DFT results

Q: What does r²SCAN give for SrCu2In2 (#139) (constrained to the SrIr2In2 lattice)?
A: The near-Fermi-level density of states (DOS, window half-width ≈ 0.2 eV) is 0.470 states/eV per atom, the orientationally averaged unscreened plasma frequency is 5.997 eV, the basal-plane Drude plasma energy ħω_p is 6.393 eV, the Drude plasma energy ħω_p along the c axis is 5.114 eV, the ρ0λ averaged over transport directions is 11.64 10⁻¹⁶ Ω m² and the in-plane ρλ product is 10.20 10⁻¹⁶ Ω m².

Task: estimate the GGA-PBEsol result for Mo6AlGe (Pm-3) (remark: doubtful).
Answer: formation energy referenced to the Pm-3n phases of Mo3Ge and Mo3Al -11.02 meV/atom

Task: estimate the r²SCAN result for YWO4 (Cmmm) (-1% biaxial strain in the (001) plane) (remark: without LO-TO splitting).
Answer: ω_max(Γ) 834 cm⁻¹

Q: What does GGA-PBEsol give for CaPbSO6 (#149)?
A: The lowest optical phonon frequency at Γ (imaginary shown as negative) is 62.20 cm⁻¹, the mean electronic dielectric constant ε∞ is 4.391, the long-wavelength index of refraction (isotropic average) is 2.095 and the Δn (ne − no) is -0.407.

Task: estimate the PET-OMAD-S (machine-learned potential) result for HgZnSe2 (Pmn21).
Answer: formation energy per atom -0.43 eV per atom

Task: estimate the GGA-PBEsol result for TiNi5 (Cmmm) (-1% uniaxial strain along [001]).
Answer: lowest optical phonon frequency at Γ (imaginary shown as negative) 181.8 cm⁻¹

Q: What does GGA-PBEsol give for Cu2Pt3 (#164)?
A: The orientationally averaged unscreened plasma frequency is 5.315 eV, the basal-plane Drude plasma energy ħω_p is 5.040 eV, the Drude plasma energy ħω_p along the c axis is 5.826 eV, the ρ0λ averaged over transport directions is 7.293 10⁻¹⁶ Ω m², the in-plane ρλ product is 8.305 10⁻¹⁶ Ω m² and the ρ0 × λ (∥ c) is 5.864 10⁻¹⁶ Ω m².

Task: estimate the PET-OMAD-S (machine-learned potential) result for ScAg5 (#189) (remark: without LO-TO splitting).
Answer: ω_max(Γ) 215 cm⁻¹

Q: What does PET-MAD-S 1.6 (machine-learned potential) give for NbRuCu (#107) (remark: without LO-TO splitting)?
A: The ω_max(Γ) is 222 cm⁻¹.

Q: What does LDA+U give for CuCd2As2O8 (P-1)?
A: The maximum local spin moment is 0.682 μ_B.

Q: What does GGA-PBEsol give for IrPdO2 (#166)?
A: The bulk modulus K is 210 GPa.

Task: estimate the r²SCAN+D3(BJ) result for LaBiO2Se (#11).
Answer: me* 0.83 m₀

Q: What does r²SCAN give for CrIr3 (#221) (biaxially strained by +0.75% in the (110) plane)?
A: The volume per atom is 13.9 Å^3/atom.

Q: What does rVV10 give for Ti2SnS2Se4 (P3m1) (on the lattice of Hf2SnS2Se4) (remark: doubtful: differences from other cells or methods may come from unequal k-meshes, smearings or other settings)?
A: The lowest optical phonon frequency at Γ (imaginary shown as negative) is -37.60 cm⁻¹.

Task: estimate the PET-OMAD-S (machine-learned potential) result for LiAs3 (#12).
Answer: volume per atom 18.8 Å^3/atom

Q: What does optPBE-vdW give for orthorhombic CuTe?
A: The mean magnitude of the group velocity on the Fermi surface is 6.877 10⁵ m/s.

Q: What does GGA-PBEsol give for Si3GeSn2 (I-4m2) (+1% biaxial strain in the (001) plane)?
A: The strain energy Es is 1.636 meV/atom and the mean biaxial stress (tension positive) is 1.091 GPa.

Q: What does SevenNet-0 (machine-learned potential) give for NbRu3 (#166)?
A: The volume per atom is 14.9 Å^3/atom.

Q: What does PET-OMAD-S (machine-learned potential) give for Cs3Bi3SeS5 (#8)?
A: The Voigt–Reuss–Hill shear modulus is 19.09 GPa, the E_VRH is 48.77 GPa, the highest Γ-point phonon frequency of the simulation cell is 236.6 cm⁻¹, the formation energy referenced to the R3m phases of CsBiSe2 and CsBiS2 is 1.152 meV/atom, the Poisson's ratio νH in the Hill approximation is 0.277 and the longitudinal sound speed in the polycrystalline material is 3.268 km s⁻¹.

Q: What does mBEEF give for PtZn2In (#119)?
A: The formation energy per atom is -0.29 eV per atom.

Q: What does PBEsol+DMFT give for WC-type NbN (P-6m2)?
A: The maximum PM-phase persistent d-shell moment is 0.000 μ_B, the highest instantaneous on-site magnetic moment of the d electrons is 1.566 μ_B and the quasi-particle mass in units of the bare band mass is 1.072.

Task: estimate the GGA-PBEsol result for CaAgGeSi2 (#107).
Answer: volume per atom 19.2 Å^3/atom

Q: What does TPSS give for Al4CO4 (#36) (+2.25% [001] uniaxial strain, lateral dimensions fixed)?
A: The calculated min. direct gap is 4.035 eV.

Task: estimate the rVV10 result for TiMoReS6 (Cm) (at 3 GPa) (remark: without LO-TO splitting).
Answer: ω_max(Γ) 410 cm⁻¹

Task: estimate the GGA-PBEsol result for AgCoS2 (#12) (remark: doubtful: it relaxed to a cell whose proportions differ from the given one's by over 8%).
Answer: formation energy per atom -0.39 eV per atom

Task: estimate the N12 result for CaLa2Zn3 (#123).
Answer: near-Fermi-level density of states (DOS, window half-width ≈ 0.2 eV) 0.894 states/eV per atom

Task: estimate the WC result for NbRu2Pt (#123).
Answer: near-Fermi-level density of states (DOS, window half-width ≈ 0.2 eV) 0.773 states/eV per atom and mean magnitude of the group velocity on the Fermi surface 4.589 10⁵ m/s

Q: What does r²SCAN give for Ag2GaBO4 (#82)?
A: The lowest optical phonon frequency at Γ (imaginary shown as negative) is 64.09 cm⁻¹.

Q: What does r²SCAN give for AgNi2VS4 (#111) (+2.4% [110] uniaxial strain)?
A: The net magnetization is 0.25 μB/atom.

Task: estimate the r²SCAN result for Al4AsSb3 (#115) (+2% [100] uniaxial strain).
Answer: volume per atom 28.1 Å^3/atom

Q: What does GGA-PBEsol give for NaPbIrH6 (#216) (remark: without LO-TO splitting)?
A: The ω_max(Γ) is 1987 cm⁻¹.

Task: estimate the HSEsol+SOC result for InGa3SbAs3 (#6).
Answer: calculated Eg 0.33 eV